Simulation summary

Cu2MnFeIn2O8 (space group P21/m)
functional: r²SCAN+U
B_0: 167 GPa